Simulation summary

With TASK on r2SCAN geometries, we obtain for GaAs (F-43m) with Sb on 6.25% of the As sites (1.4×10²¹ cm⁻³) (periodic array of neutral dopants, at the undoped r2SCAN lattice, no spin-orbit coupling) (remark: not checked against measurements) a band velocity relative to the undoped band's (corrected for the array's band folding, conduction band, at the level that one electron per dopant would reach) of 1.01, a spectral weight kept by the unfolded band (conduction band, at the level that one electron per dopant would reach) of 97 %, a share of the band on Sb (conduction band, at the level that one electron per dopant would reach) of 2.5 % and a share of the band on the replaced atom before doping (conduction band, at the level that one electron per dopant would reach) of 2.4 %. Calculations on thermal ALD of Mo5Si3 on Si-terminated Mo5Si3(110) using MoCl5, Si2Cl6 and H2 in sequence (doses: 10 Pa for 2 s then 100 Pa for 10 s then 100 Pa for 10 s, with 5 s purges) with a mean-field microkinetic model on RPBE//rev-vdW-DF2 (worse than guessing on published processes) (remark: this model missed its lab check; saturation is unsure, as dense layers rebuild the surface; no growth of Mo5Si3, with solid MoCl2 favoured; that may be false, as this functional puts deposition too far uphill; not yet steady) yield a net Mo growth per cycle (100 °C) of 0.00 atoms/nm² and a net Si growth per cycle (100 °C) of -0.0050 atoms/nm². With PBEsol ΔSCF on r2SCAN+rVV10 geometries, we obtain for an N atom (in C12H29N3Ta; bonded to 2 C and Ta; one of 2 alike) of reacted Ta(NtBu)(NEt2)3 (split into C12H29N3Ta (on O and Zr) and C4H10N (on Zr)) on bare, unpassivated (-111) surface of the monoclinic polymorph of ZrO2 (areal coverage of 0.56 per square nanometer) (remark: not checked against measurements; other products may be lower) a core-level N 1s binding-energy shift (relative to N bonded to 2 C and Ta in gaseous Ta(NtBu)(NEt2)3) of 0.61 eV. Calculations on an osmium-on-aluminum substitution (Os_Al) in alpha-Al2O3 (charge +2, spin 3/2, about C3 symmetry, nucleus: Al with 6 O at 1.82 to 2.03 Å, 3.6 Å from the atom with the most spin, mean of 3 alike) with r2SCAN on HSE06 geometries (remark: the isotropic part lacks core polarization) yield an isotropic ²⁷Al hyperfine coupling a of 2.51 MHz and an axial ²⁷Al hyperfine coupling b (A∥ = a + 2b) of 0.71 MHz. Calculations on an extra Mn atom in amorphous HfSiO4 (mean over cells' lowest sites) with r2SCAN (remark: not checked against measurements; a learned potential made the glass; charge or spin leaves the guest in some cells; inside a band) yield a transition level above valence band (+4/+3) of -0.39 eV. Calculations on the etch step (*O)Si(OH)3 + H2O(g) + H2O(g) → *OH + H2O(g) + Si(OH)4(g) (H2O breaking the last Si-O back bond, with a second H2O as the proton's relay; once the site has reacted with 2 H2O) on (10-10) α-quartz SiO2 bearing 7.6 vicinal OH groups per nm² (cell area 1.31 nm²) with rev-vdW-DF2//r2SCAN+rVV10 (remark: r2SCAN+rVV10 missed its lab check on barriers; a better way to the gas may need less; a higher saddle may lie on the way; other bonds change too) yield an overall barrier (largest rise from any state to a later one, desorption included) of 2.20 eV. With RPBE on r2SCAN geometries, we obtain for Sb migration by the interstitial mechanism in Ti2N (P42/mnm) (remark: not checked against measurements) a migration barrier (along [001]) of 0.73 eV, a migration barrier (in all three dimensions) of 1.98 eV and a solution energy at the highest saddle (against bulk Sb) of 6.43 eV. With rev-vdW-DF2, we obtain for the reaction chd* → cyclo[CH2CHCHCHCHCH]* + H* on Ru(0001) precovered with 1.3 PhEt per nm² (1.59 nm² cell, PhEt: ethylbenzene, chd: 1,3-cyclohexadiene) (remark: this method missed its lab check on clean surfaces' barriers; any barrier to entering the layer is left out; the top lies below the separated reactants or products) an energy of the transition state relative to the gas-phase reactant of -2.04 eV. Calculations on the aqueous oxidation of the Si-Si bond of SiH(OSiH3)(SiH3)-SiH3 (a cluster model of silicon's native oxide) by H2O2 with HCl (3 further explicit waters, etchant at 1 mol/L, its parts already together, one-step oxidation) with PBE0-D3(BJ)/SMD//B3LYP-D4 (remark: this method missed its lab check) yield a Gibbs energy barrier at 25 °C (largest rise from the reactants or any minimum reached first) of 107.1 kJ/mol and a log10 of the Eyring rate per bond in s⁻¹ (25 °C, 1 mol/L of preassociated etchant) of -6.0. With HSE06 ΔSCF, we obtain for an O atom (bonded to 3 Hf at 2.06 to 2.56 Å and 1 Zn at 2.13 Å; 2.2 Å from the defect's centre; 1.6 Å into the amorphous HfO2 from the interface) at an O vacancy (charge +2; 3.3 Å into the amorphous HfO2 from the interface) in a stack of non-crystalline HfO2 layer over a non-crystalline InGaZnO4 underlayer (remark: atoms' shifts narrowly missed their lab check; one small model of the interface) a core-level O 1s binding-energy shift (relative to the same atom without the defect) of 0.57 eV. With r2SCAN molecular dynamics, we obtain for the recoil ejection of HfF from the surface of initially bare monoclinic HfO2(-111), then modified (added HF: 3.1 per nm²) (kick along the outward normal to the group HfF as a whole, which has 5 Hf-O bonds to the surface and whose Hf lies 2.23 Å below the highest atom, 1.31 nm² cell at 0 K, one trajectory after a recoil of 25.49 eV, the departing fragment being the kicked atoms with any ligands that hung on them, less any that have broken away) a magnetic moment within the departing fragment's atomic spheres (at 97.3 fs) of 0.00 μB, a magnetic moment within the departing fragment's atomic spheres (at 119.8 fs) of 0.00 μB, a magnetic moment within the departing fragment's atomic spheres (at 143.8 fs) of 0.00 μB, a magnetic moment within the departing fragment's atomic spheres (at 172.3 fs) of 0.00 μB, a magnetic moment within the departing fragment's atomic spheres (at 202.3 fs) of 0.00 μB and a magnetic moment within the departing fragment's atomic spheres (at 239.8 fs) of 0.00 μB. Calculations on an isolated Pt adatom on Cu(110) under 1.5% biaxial tensile strain with r2SCAN+rVV10 yield a distance to the nearest Cu atom (at the easiest hop's saddle) of 2.39 Å, a height above the clean surface's outermost atom (at the easiest hop's saddle) of 1.14 Å, a Bader charge (at the easiest hop's saddle) of -0.59 e and a magnitude of its Hirshfeld spin moment (at the easiest hop's saddle) of 0.00 μB. Calculations on a Cl atom (bonded to N of the surface) of reacted Cl2 (split into Cl (on Al) and Cl (on N)) on bare AlN (10-10) substrate (areal coverage of 1.08 per square nanometer) with r2SCAN ΔSCF on r2SCAN+rVV10 geometries (remark: not checked against measurements; other products may be lower; less sure, as electrons probably drifted into a level that the hole pulls down) yield a core-level Cl 2p3/2 binding-energy shift (relative to Cl bonded to Cl in gaseous Cl2) of -2.38 eV and a final-state (screening) part of the Cl 2p3/2 shift (relative to Cl bonded to Cl in gaseous Cl2) of -2.41 eV. Calculations on a 5-atom Zn cluster on bare Ge(100), with buckled dimers (p(2×2)) (lowest form found, unreacted with the surface) with PBEsol (remark: the same calculation in r2SCAN+rVV10 missed its lab check; may include a change of the surface itself) yield an energy to detach one atom as an isolated adatom of 0.76 eV. Calculations on an orthorhombic (Pca2_1) Hf0.5Zr0.5O2(001) ferroelectric capacitor with W(110) electrodes at zero bias (8 cation planes thick, ordered alloy, bcc W strained to fit the film, abrupt single-domain model, polarization counted from cubic fluorite, with 1/2 F added for each outermost cation at its top interface, at the bottom electrode) with PBEsol on r2SCAN+rVV10 geometries (remark: the same calculation in r2SCAN+rVV10 missed its lab check; includes any change in the interface's bonding) yield a change in the electron barrier on polarization switching (pointing away from the electrode minus toward it) of -0.39 eV. With r2SCAN, we obtain for the recoil ejection of Ga from the surface of reconstructed amorphous InGaZnO4 with OH (1.16 nm² slab at 0 K, Ga launched along the outward normal from 1.74 Å below the top atom, 4 bonds to substrate O) (remark: a learned potential made the glass) a mean length of its Ga-O bonds to the surface (before the kick) of 1.88 Å, a Bader charge of the kicked Ga (before the kick) of 1.84 e and a mean Bader charge of the O bonded to it (before the kick) of -1.27 e. Calculations on a surface Zn atom (bonded to 4 O; 1.3 Å below the adsorbate-free surface's top heavy atom; one of 3 alike) beside intact adsorbed SiHCl3 on hydroxylated (0001) surface of wurtzite ZnO with 5.6 bridging OH groups per nm² (areal coverage of 0.92 per square nanometer) with r2SCAN+rVV10 (remark: the slab has an unscreened polarization field; at best metastable, as a reacted form is lower; a bond of the surface opens) yield a shortest bond length Zn-O of 1.96 Å and a longest bond length Zn-O of 2.11 Å. Calculations on a shorted capacitor of polar (Pca21) Hf0.5Zr0.5O2 (111) between Pt(111) electrodes (6 cation planes thick, ordered alloy, fcc Pt strained to fit the film, abrupt single-domain model, polarization counted from cubic fluorite, with Ta in place of all the outermost cations and 1/2 O added for each outermost cation at its top interface) with PBEsol on r2SCAN+rVV10 geometries (remark: not checked against measurements; an electrode reconstructed) yield a difference between the polarities in the two interfaces' mean electron barrier (polarized up minus down) of 0.06 eV and an energy difference between the polarities (polarized up minus down) of 0.00 J/m². Calculations on P on Si's site with added H near the interface of nitrided SiO2 on the polar faces of 4H-SiC (Si-face 4H-SiC(0001)/nitrided SiO2 interface 1, 0.7 Å on the 4H-SiC side) with HSE06 (remark: one site in one model; not checked against measurements) yield a passivation reaction energy (negative if exothermic) exchanging atoms with H2 molecules (Fermi level at mid-gap of 4H-SiC) of -0.45 eV. Calculations on gaseous Si(NCO)2 (name: bis(isocyanato)silicon) with binary-encounter-Bethe (BEB) theory on Hartree-Fock orbitals with an ωB97M-V threshold (remark: this method missed its lab check) yield a peak total electron-impact ionization cross section of 10.6 Å². Calculations on CHCCHCHCO adsorbed on Ir(100) with rev-vdW-DF2 yield a net Bader charge on the adsorbate of -0.56 e, a work function change on adsorption (one adsorbate per 1.19 nm²) of -0.31 eV and a highest harmonic wavenumber of the adsorbate of 3022 cm-1. Calculations on rhodium at an interstitial site (Rh_i) in beta-Si3N4 (spin-1/2 center with charge +2 and approximate inversion symmetry (Ci)) with PBEsol on HSE06 geometries yield a net spin on all the N atoms of 0.30 electrons, a net spin on all the Rh atoms of 0.69 electrons and a net spin on all the Si atoms of 0.01 electrons. With HSE06, we obtain for a Ga dangling bond (backed by two As and one O) with Si in place of the Ga near the interface of Al2O3 on Ga-terminated GaAs(001) (distance into GaAs from interface 1: 0.7 Å (upper cation-terminated (001) face of GaAs, Al2O3 overlayer)) (remark: one site in one model; shallow levels aren't counted; the defect moves or rebonds away from this site) a stable charge with the Fermi level at the VBM of GaAs of 2 e and a stable charge with the Fermi level at the CBM of GaAs of 0.00 e. With r2SCAN+rVV10//rev-vdW-DF2, we obtain for CH3Br on Si-terminated HfSi(210) (b < c < a setting) (remark: the same calculation in rev-vdW-DF2 missed its lab check) an adsorption energy (negative if bound) of -0.93 eV and a formation energy (against CH4(g), HBr(g) and H2(g)) of -0.08 eV.